Computed values

Q: What does HSE06 give for a Pt-for-Ga substitution (Pt(Ga)) in zinc-blende GaAs (F-43m) (remark: unreliable, as a larger cell changes the relaxation energy greatly)?
A: The mean energy of the phonons coupled to hole capture by a centre of charge -1 is 21 meV.

Q: What does r2SCAN with HSE06 band edges give for a substitutional Ru atom (Ru(Ge)) in diamond-cubic Ge (Fd-3m) (remark: an unsure finite-size correction; unreliable, as a larger cell changes the relaxation energy greatly; this method missed its lab check on levels)?
A: The mean energy of the phonons coupled to hole capture by a centre of charge -1 is 21 meV.

Task: estimate the HSE06 result for a Pd-for-Si substitution (Pd(Si)) in zinc-blende GeSi (F-43m) (remark: unreliable, as a larger cell changes the relaxation energy greatly).
Answer: mean energy of the phonons coupled to hole capture by a centre of charge -1 28 meV